{"formula": "Sc8As3PSb4", "sg": "I4/mmm, no. 139", "xc": "mBEEF", "remark": "doubtful: it includes the strain energy of another functional's geometry", "Sc2AsSb–Sc2PSb mixing energy (P4/mmm endmembers as reference) [meV/atom]": -2.387}